First-principles data

With r2SCAN+rVV10, we obtain for C14H12F12I2N2 (space group P-1) an elastic constant (C45) of 7.3 GPa, an elastic constant (C46) of 5.0 GPa and an elastic constant (C56) of 4.7 GPa.
Calculations on CoNiAs (space group P4/nmm) with r²SCAN (remark: elastically unstable) yield an elastic constant (C11) of 273 GPa, an elastic constant (C12) of 130 GPa, an elastic constant (C13) of 133 GPa, an elastic constant (C33) of 352 GPa, an elastic constant (C44) of -4.0 GPa and an elastic constant (C66) of 79.5 GPa.
Calculations on Ba6Ge2NF (space group Fm-3m) with r2SCAN+rVV10 yield an elastic constant (C11) of 81.3 GPa, an elastic constant (C12) of 16.8 GPa and an elastic constant (C44) of 22.1 GPa.
Calculations on Mg2Zr3NiIr2Al (space group Amm2) with r²SCAN yield an elastic constant (C11) of 144 GPa, an elastic constant (C12) of 117 GPa, an elastic constant (C13) of 123 GPa, an elastic constant (C22) of 202 GPa, an elastic constant (C23) of 88.0 GPa and an elastic constant (C33) of 174 GPa.
With r2SCAN+rVV10, we obtain for Ba5Br6O4Si (space group C2/c) an elastic constant (C46) of -2.7 GPa.
With r2SCAN+rVV10, we obtain for Sr5CaSb4 (space group C2/m) an elastic constant (C44) of 15.1 GPa, an elastic constant (C55) of 6.9 GPa, an elastic constant (C66) of 21.5 GPa, an elastic constant (C15) of 6.2 GPa, an elastic constant (C25) of -1.8 GPa and an elastic constant (C35) of 0.6 GPa.
Calculations on Ni2Si (space group Pmmn) with r²SCAN yield an elastic constant (C44) of 72.7 GPa, an elastic constant (C55) of 81.2 GPa and an elastic constant (C66) of 110 GPa.
With r2SCAN+rVV10, we obtain for SSe5Sn5 (space group C2/m) an elastic constant (C11) of 83.9 GPa, an elastic constant (C12) of 23.9 GPa, an elastic constant (C13) of 38.7 GPa, an elastic constant (C22) of 123 GPa, an elastic constant (C23) of 21.1 GPa and an elastic constant (C33) of 87.8 GPa.
Calculations on Al2AuSc (space group Cmcm) with r²SCAN yield an elastic constant (C44) of 54.2 GPa, an elastic constant (C55) of 89.2 GPa and an elastic constant (C66) of 59.2 GPa.
With r²SCAN, we obtain for Al3Ca6N18Si8 (space group P1) an elastic constant (C11) of 276 GPa, an elastic constant (C12) of 131 GPa, an elastic constant (C13) of 96.2 GPa, an elastic constant (C22) of 269 GPa, an elastic constant (C23) of 88.7 GPa and an elastic constant (C33) of 301 GPa.
Calculations on CaScPt (space group P4/nmm) with r²SCAN yield an elastic constant (C11) of 78.2 GPa, an elastic constant (C12) of 50.3 GPa, an elastic constant (C13) of 48.1 GPa, an elastic constant (C33) of 82.4 GPa, an elastic constant (C44) of 11.6 GPa and an elastic constant (C66) of 16.6 GPa.
With r²SCAN, we obtain for V2WZn (space group P4/mmm) an elastic constant (C11) of 339 GPa, an elastic constant (C12) of 121 GPa, an elastic constant (C13) of 105 GPa, an elastic constant (C33) of 217 GPa, an elastic constant (C44) of 108 GPa and an elastic constant (C66) of 117 GPa.
Calculations on B12Lu (space group Fm-3m) with r²SCAN yield an elastic constant (C11) of 435 GPa, an elastic constant (C12) of 120 GPa and an elastic constant (C44) of 253 GPa.
With r²SCAN, we obtain for CaZnSi3O8 (space group P-1) an elastic constant (C45) of -0.6 GPa, an elastic constant (C46) of -0.9 GPa and an elastic constant (C56) of -5.0 GPa.
With r²SCAN, we obtain for Y6P5S (space group C2/m) an elastic constant (C46) of 18.5 GPa.
With r²SCAN, we obtain for Al4AuBa2Ga3 (space group P-4m2) an elastic constant (C11) of 98.5 GPa, an elastic constant (C12) of 29.8 GPa, an elastic constant (C13) of 44.9 GPa, an elastic constant (C33) of 92.7 GPa, an elastic constant (C44) of 29.0 GPa and an elastic constant (C66) of 35.3 GPa.
With r2SCAN+rVV10, we obtain for F10NbSb (space group P-1) an elastic constant (C24) of -0.6 GPa, an elastic constant (C25) of -3.4 GPa, an elastic constant (C26) of 0.1 GPa, an elastic constant (C34) of 1.3 GPa, an elastic constant (C35) of 2.1 GPa and an elastic constant (C36) of 1.1 GPa.
Calculations on YIn2 (space group Cmmm) with r²SCAN yield an elastic constant (C44) of 47.1 GPa, an elastic constant (C55) of 46.0 GPa and an elastic constant (C66) of 42.6 GPa.
With r²SCAN, we obtain for CoNi3 (space group Imm2) an elastic constant (C11) of 392 GPa, an elastic constant (C12) of 129 GPa, an elastic constant (C13) of 151 GPa, an elastic constant (C22) of 397 GPa, an elastic constant (C23) of 143 GPa and an elastic constant (C33) of 363 GPa.
Calculations on CaGePd2Si (space group P4/nmm) with r²SCAN yield an elastic constant (C11) of 151 GPa, an elastic constant (C12) of 67.2 GPa, an elastic constant (C13) of 99.0 GPa, an elastic constant (C33) of 149 GPa, an elastic constant (C44) of 39.8 GPa and an elastic constant (C66) of 29.1 GPa.
Calculations on Bi2PtY5 (space group Pnma) with r2SCAN+rVV10 yield an elastic constant (C11) of 95.5 GPa, an elastic constant (C12) of 50.0 GPa, an elastic constant (C13) of 31.8 GPa, an elastic constant (C22) of 114 GPa, an elastic constant (C23) of 53.0 GPa and an elastic constant (C33) of 108 GPa.
Calculations on Ca7Cu17O24 (space group Pm) with r²SCAN yield an elastic constant (C11) of 69.8 GPa, an elastic constant (C12) of 33.8 GPa, an elastic constant (C13) of 48.6 GPa, an elastic constant (C22) of 234 GPa, an elastic constant (C23) of 86.8 GPa and an elastic constant (C33) of 95.5 GPa.
With r²SCAN, we obtain for AgCrMnS4 (space group Imma) an elastic constant (C11) of 119 GPa, an elastic constant (C12) of 56.2 GPa, an elastic constant (C13) of 70.1 GPa, an elastic constant (C22) of 128 GPa, an elastic constant (C23) of 72.3 GPa and an elastic constant (C33) of 109 GPa.
Calculations on Ca3Mn(SO4)2(OH)6·3H2O (space group P63/mmc) with r2SCAN+U yield an elastic constant (C11) of 84.6 GPa, an elastic constant (C12) of 33.1 GPa, an elastic constant (C13) of 38.6 GPa, an elastic constant (C33) of 136 GPa and an elastic constant (C44) of 33.5 GPa.
With r2SCAN+rVV10, we obtain for OSb2Sr4 (space group P21/m) an elastic constant (C11) of 54.1 GPa, an elastic constant (C12) of 14.0 GPa, an elastic constant (C13) of 21.9 GPa, an elastic constant (C22) of 49.7 GPa, an elastic constant (C23) of 15.7 GPa and an elastic constant (C33) of 80.1 GPa.
With r2SCAN+U, we obtain for Fe3Mn2NiO24P6 (space group P1) an elastic constant (C24) of 16.0 GPa, an elastic constant (C25) of 3.7 GPa, an elastic constant (C26) of 20.8 GPa, an elastic constant (C34) of 6.0 GPa, an elastic constant (C35) of -14.0 GPa and an elastic constant (C36) of 12.6 GPa.
With r2SCAN+rVV10, we obtain for C12H11Br2NO2 (space group P-1) an elastic constant (C24) of 1.8 GPa, an elastic constant (C25) of -2.0 GPa, an elastic constant (C26) of 2.4 GPa, an elastic constant (C34) of -2.1 GPa, an elastic constant (C35) of -7.7 GPa and an elastic constant (C36) of 1.2 GPa.
Calculations on Ca4Ge3Ni4 (space group Cmcm) with r²SCAN yield an elastic constant (C44) of 19.7 GPa, an elastic constant (C55) of 53.7 GPa and an elastic constant (C66) of 25.4 GPa.
With r²SCAN, we obtain for Ca(OH)2 (space group P21/c) an elastic constant (C11) of 93.0 GPa, an elastic constant (C12) of 35.0 GPa, an elastic constant (C13) of 31.7 GPa, an elastic constant (C22) of 127 GPa, an elastic constant (C23) of 31.3 GPa and an elastic constant (C33) of 114 GPa.
With r²SCAN, we obtain for Ag5F2 (space group C2/m) (remark: elastically unstable) an elastic constant (C44) of 3.9 GPa, an elastic constant (C55) of 24.7 GPa, an elastic constant (C66) of 11.6 GPa, an elastic constant (C15) of 15.7 GPa, an elastic constant (C25) of 6.3 GPa and an elastic constant (C35) of -18.8 GPa.
Calculations on Pd3PtSr4 (space group Pmm2) with r²SCAN yield an elastic constant (C44) of 29.1 GPa, an elastic constant (C55) of 22.2 GPa and an elastic constant (C66) of 25.4 GPa.
With r²SCAN, we obtain for NSc3Sn (space group Cmmm) an elastic constant (C11) of 208 GPa, an elastic constant (C12) of 40.9 GPa, an elastic constant (C13) of 55.7 GPa, an elastic constant (C22) of 205 GPa, an elastic constant (C23) of 53.5 GPa and an elastic constant (C33) of 240 GPa.